At the LAK on r2SCAN geometries level, a Zn atom (bonded to 4 O; 3.95 Å from the defect) at an O vacancy holding two H (charge 0; as two H on metals; the missing O was bonded to 1 In, 1 Ga and 1 Zn; nearest metals Ga at 1.9 Å, Zn at 2.3 Å, In at 2.5 Å, Ga at 2.8 Å and Ga at 3.1 Å) in InGaZnO4 (amorphous) (remark: such values missed their lab check; a learned potential made the glass; includes a lasting rearrangement of the glass) shows a quadrupole coupling C_Q of ⁶⁷Zn of 27.6 MHz. At the RPBE//r2SCAN+rVV10 level, the reaction Si (adatom) + Ga (top layer) → Si (top layer) + Ga (adatom) (an adatom's exchange into the top layer) on clean (110) surface of GaAs (periodic surface cell, 1.35 nm²) (remark: not checked against measurements) shows an activation barrier of 0.51 eV and a reverse barrier of 1.51 eV. At the r2SCAN+rVV10 level, the reaction B-N + H2 → B-H + H-N of one molecule with one B-N bond in a-SiBCN (8 at.% H, Si28B24N54C8H10 supercell) (at one 1.4 Å bond picked as typical, with the attacked B bonded to 2 N and 1 C, and the leaving N to 1 H, 1 B and 1 Si at angles of 120° and 123° to the bond, before the molecule comes) (remark: the glass is a bond-switching model) shows a Bader charge of the attacked B of 2.14 e and a Bader charge of the leaving N of -1.92 e. According to ωB97M-V//ωB97X-D3(BJ), the gas-phase dissociation LaCl⁺ → La + Cl⁺ (remark: not checked against measurements; includes a large, rough spin-orbit shift; an atom's spin-orbit lowering may be too small) has a dissociation energy at 0 K of 12.48 eV. According to HISS, a vacancy on the aluminum sublattice in corundum (alumina) (spin magnetic moments of 3 and 2 μB in charge states 0 and -1, respectively) (remark: the spin is unsure) has a mass-weighted displacement ΔQ between the charge states (0/-1) of 1.59 amu^½ Å and a largest displacement of an atom between the charge states (0/-1) of 0.17 Å. According to r²SCAN, a Ti atom (bonded to 5 N at 1.93 to 2.12 Å; 2.4 Å from the defect's centre; 0.3 Å into the electrode from the electrode's outer plane) at an O vacancy (2.1 Å into the amorphous HfO2 from the electrode's outer plane) in a stack of a-HfO2 between two TiN(001) contacts (5.2 extra O/nm²) (remark: one small model of the interface; the stack has a lower, rebuilt form) has a Bader charge of Ti (ground state) of 1.89 e. According to PBE0-D3(BJ), gaseous Lu(OiPr)3 has a dipole moment of 0.37 D, a HOMO energy of -7.02 eV, a theoretical HOMO-LUMO gap of 5.51 eV, a zero-point energy of 766.5 kJ/mol, a standard entropy at 298 K of 637 J/(mol K) and a harmonic wavenumber of the strongest infrared band of 1213 cm-1. According to DD-PBE0 on HSE06 geometries, a chlorine substitutional on nitrogen in 2H-aluminum nitride (charge +1, spin 1/2, about Cs symmetry, nucleus: Al with 4 N at 1.90 to 1.93 Å and 1 Al at 2.59 Å, 2.59 Å from the atom with the most spin, mean of 2 alike) (remark: the isotropic part lacks core polarization) has an isotropic ²⁷Al hyperfine coupling a of 6.05 MHz and an axial ²⁷Al hyperfine coupling b (A∥ = a + 2b) of 9.22 MHz. According to r²SCAN, Te-doped 4H-SiC (P6₃mc, 1.0×10²¹ cm⁻³, 2.08% of C sites substituted) (periodic array of neutral dopants, site beside 4 Si (hexagonal), at the undoped r2SCAN lattice, site symmetry m) (remark: not checked against measurements; another form is close in energy, and other methods may prefer it) has a lattice strain along c if the cell were freed of 0.714 %, a lattice strain perpendicular to c if the cell were freed of 0.742 %, a linear lattice strain per dopant density of 7.27 Å³ and a theoretical change in the band gap from the dopants' lattice strain alone of 0.003 eV. According to harmonic transition-state theory on rev-vdW-DF2, H loss from SiHBr2* to give SiBr2* and H* on Si-terminated C49-TiSi2(021) (a axis shortest, b axis longest) (remark: this method missed its lab check on barriers) has a log10 of the forward rate constant in s⁻¹ (200 °C) of 9.3, a log10 of the forward rate constant in s⁻¹ (300 °C) of 10.0, a log10 of the forward rate constant in s⁻¹ (400 °C) of 10.5 and a log10 of the backward rate constant in s⁻¹ (300 °C, per site at unit coverages) of 7.4. At the PBEsol level, the nonpolar orthorhombic Pbcn polymorph of HfO2 at cation fractions of 3.12% La and 3.12% Ta (unstressed, disorder represented by a single Hf30LaTaO64 quasirandom cell) (remark: not checked against measurements) shows an energy relative to the polar Pca21 phase of 52.5 meV per formula unit. According to rev-vdW-DF2//r2SCAN+rVV10, the reaction GeH4(g) + Cl* → H* + GeH3Cl(g) (exchange with a surface group; the two bonds swap partners) at a surface Si atom on Cl-terminated Si(001)-(2×1) under −3.0% in-plane strain (periodic surface cell, 2.22 nm²) (remark: not checked against measurements; includes a rearrangement after desorption) has an overall barrier (largest rise from any state to a later one, desorption included) of 1.64 eV. According to RPBE//rev-vdW-DF2, the reaction N2H4* + CH3O* → CH3OH* + NH2NH* on N-terminated ε-TaN(10-11) (remark: not checked against measurements) has a reaction energy (each species adsorbed separately) of 0.24 eV. At the ωB97X-D3(BJ) level, gaseous GeH3⁻ (singlet, anion of: germyl radical) shows a zero-point energy of 0.499 eV. According to RPBE ΔSCF on r2SCAN+rVV10 geometries, an F atom (bonded to Si of the surface; one of 2 alike) of reacted XeF2 (split into Xe (with no bond to the surface) and 2 × F (on Si)) on adsorbate-free CoSi2(111) cut to expose an intact Si-Co-Si sandwich layer (adsorbed at a surface density of 0.91 × 10¹⁴ per cm²) (remark: not checked against measurements; other products may be lower) has a core-level F 1s binding-energy shift (relative to F bonded to Xe in gaseous XeF2, after adding the adsorbate-free surface's work function) of -1.61 eV. At the ωB97M-V//r2SCAN+rVV10 level, SiMe2Cl2 adsorbed on α-quartz SiO2(0001) with 9.7 geminal silanols per nm² (0.70 intact molecules per nm²) (remark: the same calculation in r2SCAN+rVV10 missed its lab check) shows an adsorption energy (negative if bound) of -0.41 eV. According to rev-vdW-DF2, conversion of the ring species cyclo[CH(O)CHCHCHCHCH]* to cyclo[CCHCH(O)CHCHCH]* with release of H* onto Rh(211) (remark: not checked against measurements) has a reaction energy (each species adsorbed separately) of 0.33 eV. According to HSE06 on r2SCAN geometries, a Zn atom (bonded to 4 O; to 5 O without the defect; 2.76 Å from the defect) at an O vacancy holding one H (charge +1; as H on metal; the missing O was bonded to 4 Zn; nearest metals Zn at 1.7 Å, Zn at 2.1 Å, Zn at 2.8 Å, Zn at 3.2 Å and Zn at 3.6 Å) in amorphous Ga-Zn oxide (Ga:Zn = 1:5) (remark: such values missed their lab check; a learned potential made the glass; includes a lasting rearrangement of the glass) has a quadrupole coupling C_Q of ⁶⁷Zn of 21.8 MHz. According to ωB97M(2)//PBE0-D3(BJ), the gas-phase reaction AlCl3(py) → AlCl3 + pyridine (py: pyridine) (remark: this method missed its lab check) has a bond dissociation enthalpy at 298 K of 171.9 kJ/mol. According to r2SCAN+rVV10, wurtzite ZnO with Be on 25% of the cation sites ((0001) film at -1% biaxial strain, one quasi-random Zn36Be12O48 cell) (remark: not checked against measurements) has a static permittivity perpendicular to c (at fixed strain) of 8.32 and a static permittivity along c (at fixed strain) of 9.64. According to r2SCAN+rVV10, the WF6 adsorption complex on clean Ta(110) (0.81 intact molecules per nm²) (remark: this method missed its lab check; at best metastable, as a reacted form is lower in r2SCAN+rVV10) has an adsorption energy (negative if bound) of -2.15 eV. According to PBEsol ΔSCF on r2SCAN+rVV10 geometries, a surface Ru atom (bonded to 9 Ru, and to N of the adsorbate; 1.1 Å below the adsorbate-free surface's top heavy atom) beside reacted SiH2(NMe2)2 (split into C4H12N2Si (on O and Ru) and 2 × H (on Ru)) on Ru(0001) slab with an ordered (2×2) overlayer of O adatoms in threefold hcp positions (¼ monolayer) (adsorbed at a surface density of 0.99 × 10¹⁴ per cm²) (remark: its lab check passed, but had no case like this; other products may be lower) has a core-level Ru 3d5/2 binding energy (from the Fermi level, calibrated to one measured line) of 279.95 eV and a core-level Ru 3d5/2 binding-energy shift (relative to the substrate's own line) of -0.04 eV. At the HSE06//r2SCAN+rVV10 level, the removal of one surface atom as SiF4(g) on reconstructed clean β-Si3N4(0001) surface after replacement of 1.3 N atoms per nm² with 3 F each (1.50 nm^2 surface supercell) (remark: not checked against measurements; a rebuilt layer, which a real surface needn't reach; an upper bound) shows a removal energy (at the easiest site found, with any ligands taken from the surface) of 9.73 eV. According to HSE06 on r2SCAN geometries, an O atom (bonded to 2 In and 1 Ga; 2.96 Å from the defect) at an O vacancy holding two H (charge +2; as one H on metal and a hydroxyl; the missing O was bonded to 3 In and 1 Zn; nearest metals In at 2.1 Å, In at 2.1 Å, In at 2.6 Å, Zn at 2.7 Å and In at 3.6 Å) in amorphous In-Ga-Zn oxide (In:Ga:Zn = 5:1:3) (remark: such values missed their lab check; a learned potential made the glass; includes a lasting rearrangement of the glass) has a quadrupole coupling C_Q of ¹⁷O of 4.81 MHz.